Simulation summary

| Crystal | Case | Theory | Remark | Relative energy (polar Pca2_1 phase = 0) [meV per formula unit] |
|---|---|---|---|---|
| monoclinic (P21/c) Hf0.5Zr0.5O2 with Eu on 6.25% of the cation sites and compensating vacancies on 1.56% of the O sites | stress-free, one quasi-random Hf15Zr15Eu2O63 cell | DFT-PBEsol | not checked against measurements | -40.6 |
| Sc,W co-doped antipolar orthorhombic Pbca ZrO₂ with 12.5% Sc and 6.25% W on the cation sites | no applied stress, one SQS realization with cell contents Zr₂₆Sc₄W₂O₆₄ | HSE06 on r²SCAN+rVV10 geometries | not checked against measurements | 0.9 |
| tetragonal ZrO₂:Mg,W (P42/nmc, 3.12% Mg and 3.12% W relative to all cations) | no applied stress, one SQS realization with cell contents Zr₃₀MgWO₆₄ | DFT (LDA) | the same calculation in r2SCAN+rVV10 missed its lab check | 5.9 |
| non-polar orthorhombic (Pbcn) Hf0.5Zr0.5O2 with Ba on 6.25% of the cation sites and Ta on 12.5% of the cation sites | stress-free, one quasi-random Hf13Zr13Ta4Ba2O64 cell | DFT (r2SCAN) | not checked against measurements | -24.4 |
| P21/c ZrO₂ co-doped with 3.12% Sc on the cation sublattice and 1.56% H on the anion sublattice | no applied stress, one SQS realization with cell contents Zr₃₁ScO₆₃H | HSE06 on r²SCAN+rVV10 geometries | not checked against measurements | -65.2 |
| antipolar orthorhombic (Pbca) HfO2 with Ba on 6.25% of the cation sites and Ta on 12.5% of the cation sites | stress-free, one quasi-random Hf26Ta4Ba2O64 cell | HSE06 on r²SCAN+rVV10 geometries | not checked against measurements | -14.2 |
| non-polar orthorhombic (Pbcn) Hf0.5Zr0.5O2 with Se on 6.25% of the anion sites | no applied stress, one SQS realization with cell contents Hf₁₆Zr₁₆O₆₀Se₄ | DFT (LDA) | not checked against measurements | 58.5 |
| Hf₀.₇₅Zr₀.₂₅O₂ + 6.25 at.% Ga (cation basis), orthorhombic Pbca, antipolar, with 1.56% of O sites empty to balance the dopant charge | no applied stress, one SQS realization with cell contents Hf₂₃Zr₇Ga₂O₆₃ | DFT-PBEsol | not checked against measurements | -4.7 |